Computed values

Within GGA-PBEsol, wurtzite AlN with Zr on 12.5% of the cation sites and compensating vacancies on 4.17% of the cation sites (stress-free, one quasi-random Al40Zr6N48 cell, lowest unconstrained path found for polarization reversal in 48 formula units) (remark: not checked against measurements) is found to have a switching barrier of 65.8 meV per formula unit. Within r²SCAN+rVV10, HfO2, polar orthorhombic phase (Pca21) ((101) layer strained biaxially by -2%, no domain walls, long axis as 1 and polarization direction as 3, fluorite taken as the nonpolar reference) (remark: not checked against measurements) is found to have a piezoelectric constant d33,f of a clamped film (along its normal) of -4.83 pm/V. O-site Si in α-Al2O3 (orientationally averaged, 1×10²⁰ cm⁻³ defects in the +4 charge state, Si displaced on relaxation into an interstitial–vacancy-like pair, without phonon–carrier scattering) was studied in HSE06 (partly with r²SCAN force constants) + T-matrix and Boltzmann transport (remark: the same calculation in r2SCAN missed its lab check on dopants that give free carriers; the defect's scattering is probably a little low), where its lattice thermal conductivity at 300 K (with only the defect's force-constant change) equals 24.5 W/(m K). Within HSE06 (partly with r²SCAN force constants) + T-matrix and Boltzmann transport, Al-site Mo in AlN (isotropic average, +1 charge state, 2 unpaired spins, electron-phonon scattering not included) (remark: the same calculation in r2SCAN missed its lab check on dopants that give free carriers; the defect's scattering is probably a little low; leaves out scattering by the defect's spin or reorientation) is found to have a lattice thermal conductivity at 300 K (1e17 defects/cm³) of 338 W/(m K), a lattice thermal conductivity at 300 K (1e18 defects/cm³) of 325 W/(m K), a lattice thermal conductivity at 300 K (1e19 defects/cm³) of 261 W/(m K), a lattice thermal conductivity at 300 K (1e20 defects/cm³) of 133 W/(m K) and a lattice thermal conductivity at 300 K (1e21 defects/cm³) of 40.9 W/(m K).